DFT results

NbNi4 (100) surface (Imma), 7.6-Å-thick slab
functional: BEEF-vdW
work function Φ: 4.9 eV

Y4PoTe3 (Pm-3m)
functional: r²SCAN
average DOS within approximately ±0.4 eV of the Fermi level: 0.559 states/eV per atom
arithmetic mean of the Voigt and Reuss shear moduli: 22.14 GPa
VRH Young's modulus: 59.53 GPa
VRH Poisson's ratio: 0.344

InAlB4N6 (P3m1), Ga_{Al}, 1/4 substitution
functional: r²SCAN
energy of substitution: 2.1 eV

VNi2Ga (Fm-3m), Mo_{V}, 1/8 substitution
functional: HSE06
remark: doubtful: it includes the strain energy of another functional's geometry
energy of substitution: 0.9 eV

Na2FeBr4 (Cmmm), Te_{Br} (4-fold site), 1/16 substitution
functional: M11
remark: doubtful
computed largest Eg near the Fermi energy: 5.922 eV

RbGdTe4 (P4/nbm)
functional: HSE06
computed largest Eg near the Fermi energy: 0.745 eV
computed occupied-unoccupied gap: 0.745 eV
largest single-site spin moment (m_max): 7.104 μ_B

CoI2O6 (P21)
functional: PET-OMat-S (machine-learned potential)
volume: 15 Å3/atom

MgCu2SiS2TeSe (Cm)
functional: PBEsol+D3(BJ)
volume: 20 Å3/atom

Ba2SrAg (R3m), (11-20) surface, 9.0 Å film
functional: PBEsol
computed bandgap: 0.0 eV

NaAuO2 (Cmcm), Vac_{Au} (q = 0), 48-atom supercell, referenced to the pure elements
functional: HSE06
remark: doubtful: it includes the strain energy of another functional's geometry
E_f: 4.2 eV

MoTlOCl4 (C2)
functional: HSE06
total magnetic moment per atom: 0.1 Bohr magnetons per atom

Nb2CSSe (P3m1)
functional: HSE06+D3(BJ)
average DOS within approximately ±0.2 eV of the Fermi level: 0.185 states/eV per atom